Hf15In4Al (P4/mmm) | r2SCAN meta-GGA | electronic density of states at the Fermi level N(EF): 0.72 per eV per atom
Ca2Cu2Sn3 (C2/m) | r2SCAN meta-GGA | electronic density of states at the Fermi level N(EF): 0.48 per eV per atom
tetragonal CaHf4Pd5 (P4/mmm) | r2SCAN meta-GGA | electronic density of states at the Fermi level N(EF): 0.78 per eV per atom
rhombohedral Zr7PS12 (R-3) | r2SCAN meta-GGA | electronic density of states at the Fermi level N(EF): 0.28 per eV per atom
tetragonal CaMgPd2 (P4/mmm) | r2SCAN meta-GGA | electronic density of states at the Fermi level N(EF): 0.30 per eV per atom
CaPt3In6 (P21/m) | r2SCAN meta-GGA | electronic density of states at the Fermi level N(EF): 0.37 per eV per atom
CoPd6Cu5 (Immm) | r2SCAN meta-GGA | electronic density of states at the Fermi level N(EF): 0.52 per eV per atom
orthorhombic Ni6PdPt5 (Immm) | r2SCAN meta-GGA | electronic density of states at the Fermi level N(EF): 1.06 per eV per atom
triclinic MgAu5In4 (P1) | r2SCAN meta-GGA | electronic density of states at the Fermi level N(EF): 0.31 per eV per atom
tetragonal MnFeZn2 (I4/mmm) | r2SCAN meta-GGA | electronic density of states at the Fermi level N(EF): 0.50 per eV per atom
CaHfAs2 (R-3m) | r2SCAN meta-GGA | electronic density of states at the Fermi level N(EF): 0.11 per eV per atom
Hf4PtGe (P4/mcc) | r2SCAN meta-GGA | electronic density of states at the Fermi level N(EF): 0.83 per eV per atom
monoclinic CrMo2S4 (C2/c) | r2SCAN meta-GGA | electronic density of states at the Fermi level N(EF): 0.13 per eV per atom
monoclinic SrAu2BiSb (P21/m) | r²SCAN+rVV10 | electronic density of states at the Fermi level N(EF): 0.22 per eV per atom
tetragonal Cu3Au12In (P4/mmm) | r2SCAN meta-GGA | electronic density of states at the Fermi level N(EF): 0.31 per eV per atom
orthorhombic Mo12PtSi3 (Pmmm) | r2SCAN meta-GGA | electronic density of states at the Fermi level N(EF): 0.45 per eV per atom
monoclinic Sc2Rh2Ga3Al (Cm) | r2SCAN meta-GGA | electronic density of states at the Fermi level N(EF): 0.59 per eV per atom
monoclinic Hf2V4Ga3N3 (C2/c) | r2SCAN meta-GGA | electronic density of states at the Fermi level N(EF): 0.41 per eV per atom
tetragonal Y4Pt3Ga16 (P4/mmm) | r2SCAN meta-GGA | electronic density of states at the Fermi level N(EF): 0.22 per eV per atom
tetragonal SrAl4 (I4/mmm) | r2SCAN meta-GGA | electronic density of states at the Fermi level N(EF): 0.25 per eV per atom
tetragonal MnNi2Cu (P4/mmm) | r2SCAN meta-GGA | electronic density of states at the Fermi level N(EF): 0.72 per eV per atom
rhombohedral SrMgIrZn (R3m) | r2SCAN meta-GGA | electronic density of states at the Fermi level N(EF): 0.48 per eV per atom
Y3Ni4Ge2Si2 (Immm) | r2SCAN meta-GGA | electronic density of states at the Fermi level N(EF): 0.45 per eV per atom
hexagonal Mg6AgAu (P-6m2) | r2SCAN meta-GGA | electronic density of states at the Fermi level N(EF): 0.29 per eV per atom
Lu5Ir4Si10 (P4/mbm) | r2SCAN meta-GGA | electronic density of states at the Fermi level N(EF): 0.34 per eV per atom
orthorhombic Ru7IrO16 (Immm) | r2SCAN meta-GGA | electronic density of states at the Fermi level N(EF): 0.35 per eV per atom
rhombohedral CoNi (R-3m) | r2SCAN meta-GGA | electronic density of states at the Fermi level N(EF): 0.91 per eV per atom
hexagonal LaNiPdGa (P-6m2) | r2SCAN meta-GGA | electronic density of states at the Fermi level N(EF): 0.60 per eV per atom
monoclinic Ca2Ni2Ga (C2/c) | r2SCAN meta-GGA | electronic density of states at the Fermi level N(EF): 0.39 per eV per atom
tetragonal SrPd2Ga2 (P4/nmm) | r2SCAN meta-GGA | electronic density of states at the Fermi level N(EF): 0.48 per eV per atom
tetragonal Mg2RhAu4 (I4/mmm) | r2SCAN meta-GGA | electronic density of states at the Fermi level N(EF): 0.33 per eV per atom
LaFeSiN (P4/nmm) | r2SCAN meta-GGA | electronic density of states at the Fermi level N(EF): 0.26 per eV per atom